DFT results

At the r²SCAN level, rhombohedral NaBe2BO3F2 [R32] (at 5 GPa) shows a cell parameter a of 4.385 Å, a lattice constant c of 13.92 Å, a theoretical density of 2.962 g/cm^3 and a mean distance to the closest neighbouring atom of 1.558 Å.